## Al3InP2As2 [Pm]
DFT-PBE results
energy of mixing from In2PAs and Al2PAs in the Pmn21 structure: 10.35 meV/atom